DFT results

With r²SCAN+rVV10, we obtain for a freestanding HfO2 membrane with (-111) faces and 6 cation layers, derived from the monoclinic P21/c polymorph (bare, doped with 1 Ca for Hf and 1 O vacancy per 44 Å² cell, dopants in the outermost cation layer) (remark: not checked against measurements; the k-mesh can miss a band edge) an ionisation energy (face near the dopants) of 5.93 eV, an ionisation energy (far face) of 6.84 eV, an electron affinity (face near the dopants) of 1.75 eV, an electron affinity (far face) of 2.66 eV and a calculated band gap (counting any surface states) of 4.19 eV.
Calculations on the reaction OH(surface) + 1/2 F2(g) → F(surface) + 1/2 O2(g) + 1/2 H2(g) on hydroxylated monoclinic ZrO2(-111), with 4.5 bridging OH per nm², after replacing 0.8 OH per nm² by F (1.33 nm² cell) with rev-vdW-DF2//r²SCAN+rVV10 (remark: not checked against measurements) yield a mean reaction energy (from zero up to this coverage) of -0.84 eV.
Calculations on an O atom (bonded to 1 In and 2 Ga; to 1 In, 2 Ga and 1 Zn without the defect; 3.47 Å from the defect) at interstitial H (charge -1; as H on metal; nearest metals In at 1.8 Å, In at 2.0 Å, Ga at 2.8 Å, Zn at 3.3 Å and Zn at 3.4 Å) in amorphous phase of In-Ga-Zn-O with 4:2:3 cation stoichiometry with DFT (r2SCAN) (remark: not checked against measurements; a learned potential made the glass; usually not the lowest form at this charge; includes a lasting rearrangement of the glass; without the cell's charged background, about 0.2 eV higher per unit of positive charge; with the core hole its sign may differ) yield an initial-state O 1s binding-energy shift (relative to its element's mean in the defect-free film) of -0.06 eV and an initial-state O 1s binding-energy shift (relative to the same atom without the defect) of -0.07 eV.
Calculations on an isolated pair of neutral Mn and Se atoms (lowest electronic state found) with scalar-relativistic r²SCAN yield an energy of the next electron configuration found above the lowest (0.25 Å apart) of 0.51 eV, an energy of the next electron configuration found above the lowest (0.3 Å apart) of 0.97 eV, an energy of the next electron configuration found above the lowest (0.35 Å apart) of 0.02 eV, an energy of the next electron configuration found above the lowest (0.4 Å apart) of 0.78 eV, an energy of the next electron configuration found above the lowest (0.45 Å apart) of 0.34 eV and an energy of the next electron configuration found above the lowest (0.5 Å apart) of 0.10 eV.
With HSE06 ΔSCF on r²SCAN+rVV10 geometries, we obtain for an N atom (bonded to 2 C and Zr, and to Si of the surface) of intact adsorbed Zr(NMe2)4 on amorphous SiO2 surface at a coverage of 4.1 OH per nm² (coverage 0.69 per nm²) (remark: not checked against measurements; one small patch, and a learned potential made the glass; the surface is metastable, as it has a lower form; at best metastable, as a reacted form is lower) a core-level N 1s binding-energy shift (relative to N bonded to 2 C and Zr in gaseous Zr(NMe2)4) of 0.95 eV.
Calculations on L12 ZrPt3 (Pm-3m) (r2SCAN structure) with LAK + Boltzmann transport with a constant mean free path (remark: not checked against measurements) yield a transverse orbital magnetoresistance Δρ/ρ (averaged over three axes, with field times mean free path at 100 T nm) of 1.2 %, a transverse orbital magnetoresistance Δρ/ρ (averaged over three axes, with field times mean free path at 1000 T nm) of 68 %, a longitudinal orbital magnetoresistance Δρ/ρ (averaged over three axes, with field times mean free path at 100 T nm) of 0.058 % and a longitudinal orbital magnetoresistance Δρ/ρ (averaged over three axes, with field times mean free path at 1000 T nm) of 0.56 %.
With rev-vdW-DF2, we obtain for the reaction MoCpN* → MoN* + (Cp)* on Mo/N-terminated β-Mo2N(001) (remark: this method missed its lab check; DFT didn't follow the whole path) an activation barrier from the adsorbed reactant of 0.95 eV.
With rev-vdW-DF2, we obtain for cyclo[CH2CH2CH2CH2CHCH] on Si-terminated tetragonal MoSi2(112) a zero-point energy change on adsorption of 0.04 eV, a net Bader charge on the adsorbate of -1.14 e, a work function change on adsorption (one adsorbate per 1.24 nm²) of -0.37 eV and a highest harmonic wavenumber of the adsorbate of 2965 cm-1.
With LAK on r²SCAN geometries, we obtain for an O atom (bonded to 4 Zn; 2.30 Å from the defect) at an O vacancy (charge +2; the missing O was bonded to 4 Zn; nearest metals Zn at 2.1 Å, Zn at 2.4 Å, Zn at 2.5 Å, Zn at 2.9 Å and Ga at 3.0 Å) in amorphous gallium-zinc oxide (1:2 Ga:Zn) (remark: such values missed their lab check; a learned potential made the glass; includes a lasting rearrangement of the glass) a quadrupole coupling C_Q of ¹⁷O of -2.15 MHz.
With rev-vdW-DF2, we obtain for the reaction Ni(EtCp)* → Ni* + (EtCp)* on Al/Ni-terminated NiAl(110) a Ni-C distance in the transition state (breaking bond) of 2.95 Å, a magnitude of the transition state's imaginary frequency (rigid slab) of 61 cm-1, a net Bader charge on the adsorbate in the transition state of -1.16 e and a zero-point correction to the forward barrier of -0.09 eV.
Calculations on the elementary step SiH4* → SiH3* + H* on Br-covered Mo(110) with 3.6 preadsorbed Br atoms per nm² (1.12 nm² cell) with harmonic transition-state theory on optB88-vdW//rev-vdW-DF2 (remark: the same calculation in rev-vdW-DF2 missed its lab check on clean surfaces' barriers; an adsorbed state may be short-lived) yield a log10 of the backward rate constant in s⁻¹ (300 °C, per site at unit coverages) of 7.6.
With rev-vdW-DF2//r²SCAN+rVV10, we obtain for the reaction Ru(tmm)(CO)3 → RuC7H6O3* (in which the surface's Si-N bond parts; Ru(tmm)(CO)3 = tricarbonyl(trimethylenemethane)ruthenium) on a-Si3N4 (F: 4.3 nm⁻², NH: 4.3 nm⁻²) (1.16 nm² cell) (remark: r2SCAN+rVV10 missed its lab check on barriers; its edge-sharing tetrahedra may be unusually reactive; one patch of a glass that a learned potential made; the slab has a lower form) an activation barrier (from the adsorbed state) of 1.90 eV and a transition-state energy (relative to the separated reactants) of 1.30 eV.
Calculations on an ordered monolayer of the amine C12H27N (R-NH2 → RNH2*, R = dodecyl) on bare W(110) (3.54 molecules per nm², 1 per cell) with r²SCAN+rVV10 on rev-vdW-DF2 geometries (remark: not checked against measurements) yield a reaction energy per molecule (from the uncoated surface and the gas, negative if favourable) of -2.27 eV and a work function of the uncoated surface of 5.02 eV.
Calculations on tetrakis(dimethylamido)hafnium adsorbed on NH/TiN(111) (1 ML, adsorbed at the next-layer N sites) (0.93 nm² cell) with transition-state theory on rev-vdW-DF2//r²SCAN+rVV10 (remark: not checked against measurements) yield a log10 of the rate constant of molecular desorption in s⁻¹ (150 °C) of 11.6.
With DFT (r2SCAN), we obtain for an extra Cu atom in amorphous Si3N4 (charge -1, mean over cells' lowest sites) (remark: a learned potential made the glass; the guest binds to a flaw of the glass in some cells) a Bader charge of Cu of 0.44 e and a net spin moment of 0 μB.
With r²SCAN + one-dimensional multiphonon theory with HSE06 coupling, we obtain for a fluorine-on-oxygen substitution (F_O) in ferroelectric orthorhombic hafnium dioxide (on the O site with 3 Hf neighbours at a mean 2.10 Å, net spin 0 μB at charge +1 and 1 μB at charge 0) (remark: one charge is never the lowest (negative U); from an extrapolated curve; near or past the s-wave limit, so it only shows fast capture; such values missed their lab check badly, and real capture can be far faster) a direct multiphonon capture cross-section at 300 K (electron capture at charge +1) of 2.7e-15 cm².
Calculations on an Al atom (bonded to 5 O at 1.82 to 1.93 Å; 0.4 Å into the amorphous Al2O3 from the interface) in a stack of amorphous ZrO2 on amorphous Al2O3 with r²SCAN ΔSCF on HSE06 geometries (remark: atoms' shifts narrowly missed their lab check; one small model of the interface; the frozen core made Al's shifts 12% off in test molecules) yield a core-level Al 2p binding-energy shift (relative to the mean line inside the amorphous Al2O3) of -0.09 eV.
Calculations on a niobium-on-germanium substitution (Nb_Ge) in zincblende Ge0.5Si0.5 (F-43m, no. 216) (ordered model, charge +1, Nb relaxed off the site, no free-carrier scattering, 1e20 defects/cm³) with HSE06 (partly with r²SCAN force constants) + T-matrix and Boltzmann transport (remark: the same calculation in r2SCAN missed its lab check on dopants that give free carriers; from a small supercell, whose images affect the defect strongly; the real, disordered material conducts heat much less well) yield a lattice thermal conductivity at 300 K (free paths limited by boundaries to 20 nm) of 7.44 W/(m K), a lattice thermal conductivity at 300 K (free paths limited by boundaries to 100 nm) of 14.3 W/(m K) and a lattice thermal conductivity at 300 K (free paths limited by boundaries to 1000 nm) of 25.3 W/(m K).
With r²SCAN + Boltzmann transport with a constant mean free path, we obtain for YIrGe (Pnma, no. 62) (r2SCAN structure, axes b < a < c) (remark: this method missed its lab check; the mean Hall coefficient's sign depends on the scattering that is assumed; the bands' parts of the mean Hall coefficient nearly cancel, so unequal scattering could change even its sign) an ordinary weak-field Hall coefficient at 295 K (negative if electron-like) (field along a) of 4.89 ×10⁻¹⁰ m³/C, an ordinary weak-field Hall coefficient at 295 K (negative if electron-like) (field along b) of 1.96 ×10⁻¹⁰ m³/C, an ordinary weak-field Hall coefficient at 295 K (negative if electron-like) (field along c) of -8.87 ×10⁻¹⁰ m³/C and an ordinary weak-field Hall coefficient at 295 K (negative if electron-like) (averaged over directions) of -0.675 ×10⁻¹⁰ m³/C.
With hybrid DFT (HSE06), we obtain for an O atom (bonded to 1 H at 0.98 Å, 1 Al at 1.97 Å and 1 In at 2.06 Å; bonded to the added H; 2.0 Å into the amorphous In3GaZn2O8 from the interface) at an O vacancy with added H (charge +3; 2.2 Å into the amorphous In3GaZn2O8 from the interface) in a stack of a-Al2O3/a-In3GaZn2O8 stack (remark: one small model of the interface; includes a wider rearrangement of the stack; atoms move off their sites; the passivant doesn't stay bonded at the defect) an intrinsic-atomic-orbital (IAO) charge of O (ground state) of -0.73 e.
With HISS, we obtain for an O vacancy near the interface of amorphous La2O3 on amorphous SiO2 (1.8 Å into the amorphous La2O3 from interface 1, total charge 0, reaction: the O vacancy + H2 → 2 H on its cations) (remark: one path at one site in one model; the products have a lower arrangement; not checked against measurements) an energy of the final state relative to the neutral site alone and H2 in the gas of -2.33 eV.
Calculations on substitutional Y on the N site (Y_N) in freestanding monolayer h-BN with hybrid DFT (HSE06) (remark: the same atoms are lower as another defect; such sites, shapes and spins missed their lab check) yield a distance from the Y atom to its nearest neighbour, B (charge 0) of 2.31 Å, a Bader charge of the Y atom (charge 0) of 1.46 e, a net spin moment (charge -1) of 1 μB, a distance from the Y atom to its nearest neighbour, B (charge -1) of 2.42 Å and a Bader charge of the Y atom (charge -1) of 0.88 e.
Calculations on an O vacancy with added S near the interface of amorphous SiO2 on amorphous InGaZnO4 (1.2 Å into the amorphous InGaZnO4 from interface 2) with hybrid DFT (HSE06) (remark: one site in one model; includes a wider rearrangement of the stack; a lower structure may be missing; not checked against measurements) yield a binding energy (positive if bound) relative to a free S atom (Fermi level at the VBM of amorphous InGaZnO4) of 0.46 eV and a binding energy (positive if bound) relative to a free S atom (Fermi level at mid-gap of amorphous InGaZnO4) of 3.09 eV.
With HSE06-D3(BJ)//r²SCAN+rVV10, we obtain for the reaction Hf(acac)* + 3 F* → Hf vacancy + HfF3(acac)(g) at a top Hf atom (originally bonded to 6 F) on amorphous HfF4 (1.39 nm² cell) (remark: not checked against measurements; one site of one small amorphous model) a desorption energy of the etch product of 3.42 eV.
With r²SCAN on HSE06 geometries, we obtain for the gallium-gallium pair (Ga_Si–Ga_Si) in elemental silicon (charge -1, spin 1/2, about D3d symmetry, nucleus: Si with 4 Si at 2.36 Å, 4.39 Å from the atom with the most spin, mean of 6 alike) (remark: the isotropic part lacks core polarization) an isotropic ²⁹Si hyperfine coupling a of 1.81 MHz and an axial ²⁹Si hyperfine coupling b (A∥ = a + 2b) of -0.26 MHz.
With ωB97M-V/C-PCM//B3LYP-D4, we obtain for HF-mediated Si–N bond cleavage in the Si(NH2)3-N(SiH3)2 cluster model of SiN_x in water (3 further explicit waters, etchant at 1 mol/L, associative path) (remark: this method missed its lab check; the change with temperature is unreliable; probably overstates the barrier, as another protonated group would leave first; ωB97M-V's Si-N barriers are far below those from measured etch rates) a log10 of the Eyring rate per bond in s⁻¹ (80 °C, 1 mol/L of etchant) of 1.2.
Calculations on an O atom (of a hydroxyl; neighbours Zn at 2.12 Å (which has 4 O), In at 2.25 Å (5 O), In at 2.40 Å (6 O); H at 0.970 Å; 0.97 Å from the defect) at interstitial H (charge +1; as a hydroxyl; nearest metals In at 2.8 Å, Zn at 2.9 Å, In at 3.0 Å, Zn at 3.0 Å and In at 3.1 Å) in amorphous InGaZnO4 of low density (5.24 g/cm³) (1 eV broadening, energy scale calibrated to ZnO's measured peak) with r²SCAN with a full core hole (remark: such values missed their lab check; a learned potential made the glass; includes a lasting rearrangement of the glass) yield an onset of the O K-edge absorption (where the cross-section reaches 0.25 Mb) of 532.95 eV, a centroid of the O K-edge absorption (over 528 to 548 eV) of 539.11 eV, a peak energy of the O K-edge absorption (1st of 3 peaks) of 535.6 eV, a peak energy of the O K-edge absorption (2nd of 3 peaks) of 537.9 eV and a peak energy of the O K-edge absorption (3rd of 3 peaks) of 543.9 eV.
With DFT (LDA), we obtain for 6.25 cat% Al-doped t-ZrO2 (P42/nmc) with charge-compensating vacancies on 1.56% of the oxygen sites and dopants filling, one after another, neighboring cation layers normal to the polar-phase b axis (stress-free, Zr30Al2O63 cell) (remark: the same calculation in r2SCAN+rVV10 missed its lab check) a mean static permittivity (at fixed strain) of 32.2, a lowest principal static permittivity (at fixed strain) of 30.1, a middle principal static permittivity (at fixed strain) of 30.4 and a highest principal static permittivity (at fixed strain) of 35.9.
With DFT (r2SCAN), we obtain for heavily Sb-doped Si3Ge (P-4m2) with 6.25% substitution on the Ge sublattice (7.5×10²⁰ cm⁻³) (ordered alloy, periodic array of neutral dopants, at the undoped r2SCAN lattice, no spin-orbit coupling) (remark: not checked against measurements; the sampled k-points may miss some valleys) a Fermi level above the conduction band edge (undoped host with as many electrons in jellium) of 0.397 eV.
Calculations on an O atom (bonded to 3 In at 2.09 to 2.13 Å) in amorphous In-Ga oxide (In:Ga = 1:1) (defect-free, quenched sample 3) with LAK on r²SCAN geometries (remark: such values missed their lab check; a learned potential made the glass) yield a quadrupole coupling C_Q of ¹⁷O of 3.81 MHz.
Calculations on a free-standing (111) slab of polar orthorhombic (Pca21) Hf0.5Zr0.5O2 with 5 cation layers (polar axis c, Hf and Zr in alternate planes, with 2 H2O taken up on each face per 45 Å² cell) with r²SCAN+rVV10 (remark: not checked against measurements; sensitive to the arrangement of H; the k-mesh can miss a band edge) yield an ionisation energy (polarization's positive face) of 5.71 eV, an ionisation energy (polarization's negative face) of 7.14 eV, an electron affinity (polarization's positive face) of 2.33 eV, an electron affinity (polarization's negative face) of 3.76 eV and a calculated band gap (counting any surface states) of 3.38 eV.
Calculations on a missing O atom near the interface of Al2O3 with 4H-SiC(0001) (5.3 Å into the amorphous Al2O3 from interface 2, the C face, (000-1), of 4H-SiC against Al2O3, at a site bonded to 3 Al, Fermi level at the VBM of 4H-SiC, against O2 molecules) with HISS (remark: one site in one model; not converged with the cell's size; not checked against measurements) yield a formation energy (charge 0) of 6.95 eV.